DFT results

[PBEsol] RhSi (space group Pnma), random distribution of rhodium vacancies, 3.0 per 100 lattice sites, or 6% of the Rh sites: DOS at E_F = 0.32 states/(eV atom)
[r²SCAN+rVV10//rev-vdW-DF2] Al(CH₂CHCH₂)Cl₂ on Al/Rh-terminated RhAl(110) (remark: the same calculation in rev-vdW-DF2 missed its lab check): adsorption energy (negative values indicate binding) = -2.86 eV, formation energy (reference phases: Al(s), CH₄(g), HCl(g), H₂(g)) = -1.32 eV
[ωB97M-V//r²SCAN+rVV10] aminated monoclinic HfO₂(001) with bridging NH₂ at 3.8 per nm² and bridging OH at 3.8 per nm², etch step HBr(g) → Br (on 1 Hf) + H (on 1 O) (HBr splitting its H-Br bond, starting over Hf and O), 1.06 nm² cell (remark: not checked against measurements; the surface is metastable, as it has a lower form): reaction energy from the separated reactants to the product = -1.58 eV
[PBEsol on r²SCAN geometries] Al (space group Fm-3m), (111) CTB (remark: not checked against measurements): fault energy per unit area = 54.5 mJ/m²
[optB88-vdW//rev-vdW-DF2] the reaction Ru(acac)* → Ru(CH3C(O)CC(CH3)O)* + H* on Al-terminated RuAl(100), acac: acetylacetonate (remark: the same calculation in rev-vdW-DF2 missed its lab check; the barrier may be too low, as DFT didn't follow the whole path): transition-state energy relative to the adsorbed reactant = 1.32 eV
[r2SCAN] amorphous In-Zn oxide (In:Zn = 1:3), O atom (bonded to 1 In and 3 Zn; 3.48 Å from the defect) at an O vacancy holding one H (charge -1; as H on metal; the missing O was bonded to 1 In and 3 Zn; nearest metals Zn at 1.5 Å, Zn at 1.7 Å, Zn at 1.8 Å, Zn at 2.6 Å and Zn at 2.9 Å) (remark: not checked against measurements; a learned potential made the glass; metals trap two of the electrons, and in HSE06 such forms are almost never as stable as charge +1; without the cell's charged background, about 0.2 eV higher per unit of positive charge; with the core hole its sign may differ): ΔE_B(O 1s, initial state) with respect to the pristine-film O average = 0.07 eV, initial-state contribution to the O 1s binding energy shift, referenced to the same atom with no defect present = -0.04 eV
[r²SCAN on r²SCAN+rVV10 geometries] uncovered (111) face of copper, surface Cu atom (bonded to 9 Cu, and to P of the adsorbate; 0.1 Å above the adsorbate-free surface's top heavy atom) beside intact adsorbed PH3, coverage 1.14 per nm²: Q_Bader of Cu (ground state) = 0.01 e, final-state partial charge on Cu from Bader analysis, including the charge of the core hole = 0.52 e
[r²SCAN+rVV10] HF/AlN(10-10) (9.7 molecules nm⁻² adsorbed on the clean surface), 0.93 nm² cell (remark: a rebuilt layer, which a real surface needn't reach; from a provisional projection): ICOHP(F-Al), mean for added F bonded to 1 Al = -7.40 eV, mean ICOBI per F–Al bond, added F with 1 Al neighbours = 0.60
[ωB97X-D3(BJ)] metathesis reaction ScBr₃ + AlH(CH₃)₂ → ScHBr₂ + Al(CH₃)₂Br in the gas phase: first reactant's reacting Sc–Br bond length = 2.41 Å, Mayer bond order (MBO) of the reactive Sc–Br bond in the first reactant = 1.12, q(Sc) (Hirshfeld, reactant 1) = 0.59 e, R_Al–H (reacting bond in reactant 2) = 1.59 Å, Mayer bond order of the second reactant's reacting aluminum–hydrogen bond = 0.94, net atomic charge of Al in the second reactant from Hirshfeld analysis = 0.55 e
[r²SCAN-D4/SMD//B3LYP-D4 with no outer waters] aqueous conversion of [Cu(C7H4O3)(H2O)4] (octahedral, doublet, ligand bound by 1 carboxyl O and 1 phenolic O) to [Cu(C7H4O3)(H2O)2] (square planar, doublet, ligand bound by 1 carboxyl O and 1 phenolic O), balanced by liquid water; ligand, in any protonation state: salicylate (remark: not checked against measurements): standard free energy change ΔG° at 25 °C = -0.8 kJ mol⁻¹
[transition-state theory on r²SCAN+rVV10] amorphous RuO₂ film on Ru(0001) bearing 3.8 OH/nm² (model of the native oxide on Ru), MoCl5 adsorbed on a full inhibitor layer of (dimethylamino)trimethylsilane (bound by SiMe3(NMe2) + H* → SiC3H9* + C2H7N; 2.5 per nm²), less one molecule per cell,, 1.57 nm² cell (remark: not checked against measurements; one patch of a glass that a learned potential made; with estimated vibrations): Arrhenius parameter E_a of molecular desorption at 400 °C = 1.48 eV, log10 of the attempt frequency for molecular desorption in s⁻¹ at 400 °C = 19.0, log10 of the molecular desorption rate constant in s⁻¹ at 250 °C = 4.8, log10 of the molecular desorption rate constant in s⁻¹ at 400 °C = 7.9, log10 of the molecular desorption rate constant in s⁻¹ at 550 °C = 10.0
[transition-state theory on rev-vdW-DF2//r²SCAN+rVV10] (2×1)-O/W(110) with 1/2 ML of O at 3-fold sites, reaction HfCp(NMe2)3 → Hf(C5H5)(NMe2)2* + NMe2* (HfCp(NMe2)3 = (cyclopentadienyl)tris(dimethylamido)hafnium), 1.13 nm² cell, gas at 10 Pa (remark: this method missed its lab check on sticking probabilities; crowded by its periodic images; no saddle was found; the product can fall back, so it assumes a further step that takes 1 s): base-10 logarithm of the per-site net rate in s⁻¹ at 150 °C, assuming no competing reactions = 1.6, base-10 logarithm of the per-site net rate in s⁻¹ at 250 °C, assuming no competing reactions = -2.6, base-10 logarithm of the per-site net rate in s⁻¹ at 350 °C, assuming no competing reactions = -5.4, base-10 logarithm of the per-site net rate in s⁻¹ at 450 °C, assuming no competing reactions = -7.5
[HSE06 on r²SCAN geometries] amorphous-phase InGaZnO₄, H on metal at an O vacancy holding one H (charge -1; with two electrons trapped on metals) (remark: such values missed their lab check, which had only other elements; a learned potential made the glass; some sites may ionize in a larger cell; some sites aren't minima in HSE06; some sites include a lasting rearrangement of the glass; most sites are probably less stable than at charge +1): average absolute value of C_Q(²H) across 47 sites = 0.067 MHz, unsigned quadrupolar coupling C_Q of the ²H nucleus, lowest value among 47 sites = 0.029 MHz, ²H C_Q magnitude (max. of 47 sites) = 0.105 MHz, 1σ width of the distribution of ²H quadrupolar coupling (C_Q) magnitudes over 47 sites = 0.015 MHz, size of the quadrupole coupling C_Q of ²H (mean over the 5 sites where it's bonded to 1 Ga) = 0.077 MHz, size of the quadrupole coupling C_Q of ²H (mean over the 10 sites where it's bonded to 1 Ga and 1 Zn) = 0.073 MHz
[r²SCAN+rVV10] OH-covered Cu₂O(100) (5.6 bridging OH per nm²), a model for native Cu oxide, MoCl5 adsorbed on a full inhibitor layer of ethanol (bound by EtOH + OH* → C2H5O* + H2O; 5.6 per nm²), 1.43 nm² cell (remark: not checked against measurements; the adsorbed precursor is ionized, so this holds only at about one per cell): ΔE_ads for the molecularly adsorbed state (negative = stable) = -1.11 eV
[r²SCAN+rVV10//rev-vdW-DF2] decomposition of surface-bound SiF₄ to surface-bound SiF₃ and fluorine adatom on Mo(321) (remark: the same calculation in rev-vdW-DF2 missed its lab check; the saddle is mainly another motion than the bond's breaking): transition-state energy relative to the adsorbed reactant = 0.09 eV, E_a,app (from the gas-phase reactant) = -0.34 eV
[HISS] zinc-blende GeSi (space group F-43m), complex of Ga on the Si site and a Si monovacancy, an ordered alloy, net spin 1 μB at charge -2 and 0 μB at charge -3 (remark: the same atoms are lower as another defect; the pair isn't bound at some charges; such values missed their lab check): vertical photoionization energy for electron emission from charge state -3 = 0.23 eV, E_em^vert (h⁺ capture, initial q = -3) = 1.12 eV
[B3LYP-D4/C-PCM] intermediate in the aqueous cleavage of the Si-O bond of Si(C2H5)(OH)2-OSiH3 (a cluster model of a low-k film or a silane's monolayer) by OH⁻, 3 further explicit waters, etchant at 1 mol/L, associative path; at this point: adduct: internuclear distance of the scissile Si–O bond to the leaving group = 1.860 Å
[ωB97M-V//ωB97X-D3(BJ)] gas-phase dissociative ionization e⁻ + AsH2Me → AsHMe + H⁺ + 2 e⁻ (remark: not checked against measurements): minimum energy thermochemically required for the reaction at 0 K = 16.51 eV
[HSE06] α-quartz O₂Si, complex of As on the Si site and N on the O site, charge +1, spin 1/2, about C1 symmetry, nucleus: N with 1 As at 1.76 Å and 1 Si at 1.76 Å, part of the defect and with the most spin: principal component of A(¹⁴N) with the smallest absolute value = -14.6 MHz, ¹⁴N HFC principal value A_ii (second largest in magnitude) = -15.4 MHz, principal ¹⁴N hyperfine coupling constant of largest magnitude = 108 MHz, core spin-polarisation contribution to the ¹⁴N Fermi contact term = -40.9 MHz
[r²SCAN + T-matrix and Boltzmann transport] 3C-CSi (space group F-43m), Sr on the Si site, charge +2, 2 unpaired electrons, no free-carrier scattering, 1e20 defects/cm³ (remark: this method missed its lab check on dopants that give free carriers; the defect's scattering is probably a little low; leaves out scattering by the defect's spin or reorientation): mean phonon-defect scattering rate τ⁻¹ at 2 THz from the force-constant perturbation V_K alone = 1.3 ns⁻¹, mean phonon-defect scattering rate τ⁻¹ at 3 THz from the force-constant perturbation V_K alone = 9.3 ns⁻¹, mean phonon-defect scattering rate τ⁻¹ at 4 THz from the force-constant perturbation V_K alone = 70 ns⁻¹, mean phonon-defect scattering rate τ⁻¹ at 6 THz from the force-constant perturbation V_K alone = 230 ns⁻¹, mean phonon-defect scattering rate τ⁻¹ at 8 THz from the force-constant perturbation V_K alone = 140 ns⁻¹, mean phonon-defect scattering rate τ⁻¹ at 12 THz from the force-constant perturbation V_K alone = 93 ns⁻¹
[r2SCAN] near-interface oxygen vacancy in a-SiO₂/a-InGaZnO₄, structural model 2, 1.7 Å into the amorphous SiO2 from interface 1, at a site bonded to 2 Si (remark: one site in one model; shallow levels aren't counted; includes a wider rearrangement of the stack): preferred charge state for a Fermi level at the valence band top of amorphous InGaZnO₄ = 2 e, stable charge state at the CBM of amorphous InGaZnO₄ = 0.00 e
[r²SCAN+rVV10] β-Si₃N₄(0001) with surface group densities of 6.0 nm⁻² for NH₂ and 6.0 nm⁻² for NH, etch step (*N)2(*NH)Si(SH) + HF(g) + H2O(g) → (*N)2(*NH)SiF + H2O(g) + H2S(g) (HF replacing SH, with H2O as the proton's relay), 1.50 nm² cell: new Si-F bond length in the product = 1.61 Å
[B2GP-PLYP-D3(BJ)//ωB97X-D3(BJ)] gas-phase dissociative ionization e⁻ + PH(OMe) → P(OMe)⁺ + H + 2 e⁻ (remark: not checked against measurements): minimum energy thermochemically required for the reaction at 0 K = 10.90 eV
[B2GP-PLYP-D3(BJ)//ωB97X-D3(BJ)] gas-phase dissociative ionization e⁻ + TiF4(NMe3) → TiF4⁺ + NMe3 + 2 e⁻ (remark: not checked against measurements): minimum energy thermochemically required for the reaction at 0 K = 15.44 eV